First-principles data

Task: estimate the RPBE//rev-vdW-DF2 result for the reaction Ir(C2H4)2Cp(g) + 19/2 H2(g) → Ir(s) + C2H4(g) + 7 CH4(g) (remark: this method missed its lab check, putting depositions too far uphill).
Answer: electronic reaction energy -9.26 eV, reaction free energy with each gas at 1 bar (200 °C) -6.93 eV, reaction free energy with each gas at 1 bar (300 °C) -6.73 eV and reaction free energy with each gas at 1 bar (400 °C) -6.50 eV

Task: estimate the RPBE//rev-vdW-DF2 result for Mo(C6H6)2(g) + 12 HCOOH(g) → Mo(s) + 24 CO(g) + 18 H2(g) (remark: this method missed its lab check, putting depositions too far uphill).
Answer: electronic reaction energy 23.76 eV, reaction free energy with each gas at 1 bar (200 °C) -0.51 eV, reaction free energy with each gas at 1 bar (300 °C) -4.58 eV and reaction free energy with each gas at 1 bar (400 °C) -8.67 eV

Q: What does rev-vdW-DF2 give for the reaction Ru(acac)3(g) + 3/2 CH3CH(CH3)OH(g) → Ru(s) + 3/2 CH3C(CH3)O(g) + 6 C2H4(g) + 3 CO2(g) (acac: acetylacetonate) (remark: this method missed its lab check, putting depositions too far uphill)?
A: The electronic reaction energy is 4.11 eV, the reaction free energy with each gas at 1 bar (200 °C) is -2.57 eV, the reaction free energy with each gas at 1 bar (300 °C) is -3.83 eV and the reaction free energy with each gas at 1 bar (400 °C) is -5.07 eV.

Task: estimate the rev-vdW-DF2 result for the reaction Rh(CH2CHCH2)(CO)2(g) + 1/2 NH3(g) → Rh(s) + 5/6 CH3CHCH2(g) + 1/2 HCN(g) + 2 CO(g) + 1/2 H2(g) (remark: this method missed its lab check, putting depositions too far uphill).
Answer: electronic reaction energy 1.79 eV, reaction free energy with each gas at 1 bar (200 °C) 0.02 eV, reaction free energy with each gas at 1 bar (300 °C) -0.31 eV and reaction free energy with each gas at 1 bar (400 °C) -0.63 eV